aqueous cleavage of the B-N bond of B(OH)2-NHBH2 (a cluster model of boron nitride) by HF2⁻, 1 M etchant, 3 more waters treated explicitly, associative channel / DLPNO-CCSD(T)/CBS//B3LYP-D4 plus ωB97M-V/SMD solvation (remark: this method missed its lab check) / Gibbs free energy of activation ΔG‡ at 25 °C for the greatest climb from the reactants or any previously reached minimum: 67.4 kJ mol⁻¹ / log10 of the per-bond transition state theory rate in s⁻¹ at 25 °C in 1 M etchant: 1.0
aqueous cleavage of the Hf-N bond of Hf(NH2)3-NHHf(NH2)3 (a cluster model of a nitrogen-rich nitride of Hf) by HF2⁻, 3 additional explicit H₂O, etchant at 1 mol L⁻¹, path starting with binding of the new group at the metal center / r2SCAN-D4/SMD//B3LYP-D4 (remark: this method missed its lab check; the metal has fewer neighbors than in many solids, so may react far more easily than its film; the metal may hold too few waters; ωB97M-V's barriers on metals are below measured ones; forms with a further bridge, which can be much lower, were left out) / Gibbs free energy of activation ΔG‡ at 25 °C for the greatest climb from the reactants or any previously reached minimum: 45.6 kJ mol⁻¹ / log10 of the per-bond transition state theory rate in s⁻¹ at 25 °C in 1 M etchant: 4.8
the aqueous cleavage of the Ge-Si bond of Ge(OSiH3)3-SiH3 (a cluster model of SiGe under its native oxide) by water, 3 further explicit waters, in pure water, direct path with no adduct / LC-ωPBE-D3(BJ)/SMD//B3LYP-D4 (remark: this method missed its lab check; ωB97M-V's barriers for Ge and SiGe are far above those from measured etch rates) / Gibbs free energy of activation ΔG‡ at 25 °C for the greatest climb from the reactants or any previously reached minimum: 187.8 kJ mol⁻¹ / common logarithm of the transition-state theory (TST) rate per bond per second in pure water at 25 °C: -20.1
acid hydrolysis of the Ge–O bond in the GeO$_{2}$ cluster model Ge(OH)F$_{2}$-OGe(OH)$_{3}$ by aqueous H$_{3}$O⁺, 1 M etchant, 3 more waters treated explicitly, associative channel / PBE0-D3(BJ)/SMD//B3LYP-D4 (remark: this method missed its lab check; probably too high, as the hydronium must stay beside the bond) / Gibbs free energy of activation ΔG‡ at 25 °C for the greatest climb from the reactants or any previously reached minimum: 57.7 kJ mol⁻¹ / log10 of the per-bond transition state theory rate in s⁻¹ at 25 °C in 1 M etchant: 2.7